{"formula": "ClF3/a-InGaZnO4 with 6.9 surface OH groups per nm²", "case": "molecularly adsorbed at 0.86 per nm²", "xc": "r2SCAN+rVV10", "remark": "not checked against measurements; one small patch, and a learned potential made the glass; the surface is metastable, as it has a lower form; at best metastable, as a reacted form is lower in r2SCAN+rVV10", "adsorption energy (negative if bound) [eV]": -1.28}
{"formula": "substitutional nitrogen impurity (N_O) in amorphous Ga2O3", "case": "at the oxygen site whose three bonds to gallium measured 1.86, 1.86 and 1.91 Å before defect formation", "xc": "DD-PBE0", "remark": "a learned potential made the glass; not checked against measurements, and a related check on crystals missed; a single hole may be bound too weakly; one site in one model; includes a lasting rearrangement of the glass", "transition level below conduction band (+1/0) [eV]": 1.15, "transition level above valence band (+1/0) [eV]": 3.83}
{"formula": "Ni_3 adsorbed on F-covered α-cristobalite SiO2(101) (4.9 F/nm²)", "case": "non-reacted adsorption configuration", "xc": "r2SCAN+rVV10", "remark": "this method missed its lab check; an atom lies within the surface; rests on an intact structure that is metastable against reacting with the surface", "energy of the heaped or upright form less the flat-lying form [eV]": -0.12}
{"formula": "an O vacancy in amorphous In-Ga oxide (In:Ga = 1:5)", "case": "180-atom sample no. 4", "xc": "HSE06 (relaxed in HSE06)", "remark": "a learned potential made the glass; not checked against measurements; the RPA puts such levels lower in energy; corrected for the glass's own relaxation", "transition level below conduction band (+2/0, between each charge's most stable site) [eV]": 0.21}
{"formula": "an isolated pair of neutral Ti and Xe atoms", "case": "lowest electronic state found, relative to the separate atoms", "xc": "scalar-relativistic r2SCAN", "remark": "not checked against measurements", "interaction energy (0.6 Å apart) [eV]": 1086.0, "interaction energy (0.7 Å apart) [eV]": 644.4, "interaction energy (0.8 Å apart) [eV]": 411.2, "interaction energy (0.9 Å apart) [eV]": 275.0}
{"formula": "Ir(cyclo-CCH2CH2CHCHCH2CH2CH)* → Ir* + cyclo-CCH2CH2CHCHCH2CH2CH* on Ir(111)", "xc": "harmonic transition-state theory on RPBE//rev-vdW-DF2", "remark": "the barrier may be too low, as DFT didn't follow the whole path; a much lower path may exist; DFT didn't follow the whole path", "log10 of the forward rate constant in s⁻¹ (200 °C)": -6.8, "log10 of the forward rate constant in s⁻¹ (300 °C)": -3.2, "log10 of the forward rate constant in s⁻¹ (400 °C)": -0.7, "log10 of the backward rate constant in s⁻¹ (300 °C, per site at unit coverages)": 10.0}
{"formula": "the gas-phase reaction InBr3(PMe3) → InBr3 + PMe3", "xc": "CCSD(T)//PBE0-D3(BJ)", "bond dissociation enthalpy at 298 K [kJ/mol]": 135.1}
{"formula": "F on O's site in amorphous In-Ga-Zn oxide (In:Ga:Zn = 10:1:1)", "case": "at an O site originally bonded to Ga at 1.86 Å, In at 2.18 Å, In at 2.24 Å, In at 2.28 Å, Fermi level at the conduction band minimum, against ½F2 and ½O2", "xc": "DD-PBE0", "remark": "a learned potential made the glass; not checked against measurements; one site in one model; includes a lasting rearrangement of the glass", "formation energy (charge +1) [eV]": -0.86}